First-principles data

Cd1 Cu2 S3 Se1 Sn1 in Cm was studied in r2SCAN meta-GGA, where its energy offset between the first and second valence bands equals 0.00 eV. C5H6O3 in P21/c was studied in r2SCAN+rVV10, where its energy offset between the first and second valence bands equals 0.00 eV. ordered AgI0.25Br0.25Cl0.5 in I-4 was studied in r2SCAN+rVV10, where its energy offset between the first and second valence bands equals 0.00 eV. C1 N1 O1 Rb1 in Ima2 was studied in r2SCAN meta-GGA, where its energy offset between the first and second valence bands equals 0.07 eV. Within r2SCAN meta-GGA, Ac2 O5 Pt1 Ra1 in P4/mbm is found to have an energy offset between the first and second valence bands of 0.00 eV. Cd1 I1 O6 Y1 in P-31c was studied in r2SCAN meta-GGA, where its energy offset between the first and second valence bands equals 0.00 eV. P2 Rh2 Sr1 in P3221 was studied in r2SCAN meta-GGA, where its energy offset between the first and second valence bands equals 0.00 eV. orthorhombic Cu8SiSe6 was studied in r2SCAN meta-GGA, where its energy offset between the first and second valence bands equals 0.06 eV. Within r2SCAN meta-GGA, Ba11 O23 W4 in P1 is found to have an energy offset between the first and second valence bands of 0.00 eV. Within r2SCAN+rVV10, TaTeBr9 in P21/m is found to have an energy offset between the first and second valence bands of 0.00 eV. Bi2 O7 Y2 in Cm was studied in r2SCAN meta-GGA, where its energy offset between the first and second valence bands equals 0.28 eV. Within r2SCAN meta-GGA, magnesite (MgCO3) in R-3c is found to have an energy offset between the first and second valence bands of 0.00 eV. Cs2 S6 Y2 Zr1 in C2/m was studied in r2SCAN+rVV10, where its energy offset between the first and second valence bands equals 0.00 eV. Within r2SCAN+rVV10, Ge1 S4 Sr2 in Pnma is found to have an energy offset between the first and second valence bands of 0.00 eV. Within r2SCAN+rVV10, Bi2 Pr1 Rb3 Se6 in C2/m is found to have an energy offset between the first and second valence bands of 0.09 eV. Ba3 Br5 Cl1 in C2/c was studied in r2SCAN+rVV10, where its energy offset between the first and second valence bands equals 0.00 eV. Within r2SCAN+rVV10, C8H16HgN6S2 in C2/c is found to have an energy offset between the first and second valence bands of 0.00 eV. ZnNi3O7 in R-3 was studied in r2SCAN+U, where its energy offset between the first and second valence bands equals 0.00 eV. Within r2SCAN meta-GGA, Cs3KCr2O8 in P-3m1 is found to have an energy offset between the first and second valence bands of 0.00 eV. Within r2SCAN+rVV10, Ba1 P2 Sn2 in P42mc is found to have an energy offset between the first and second valence bands of 0.13 eV. Ca3 Ce2 N6 Th1 in C2/m was studied in r2SCAN meta-GGA, where its energy offset between the first and second valence bands equals 0.00 eV. C7H3F3O2 in P21/c was studied in r2SCAN+rVV10, where its energy offset between the first and second valence bands equals 0.00 eV. Within r2SCAN+rVV10, Cd1 Ga2 Se2 Te2 in C2 is found to have an energy offset between the first and second valence bands of 0.13 eV. Within r2SCAN+rVV10, Ag2 Cl6 K1 Tl1 in R3 is found to have an energy offset between the first and second valence bands of 0.00 eV.